At the HSE06@PBE level, a sheet of GeSe (-1% in-plane biaxial strain) shows a calculated band gap of 1.11 eV.
According to PBE0, K3Cl2Br (space group P-3m1) (-2% biaxial strain in the (0001) plane) has a calculated band gap of 6.56 eV.
At the PBE+D3 level, a sheet of Bi₂S₃ shows a calculated band gap of 1.10 eV.
At the HSEsol level, Sr₂TiSnO₆ (space group P4/mmm, no. 123) shows a calculated band gap of 3.33 eV.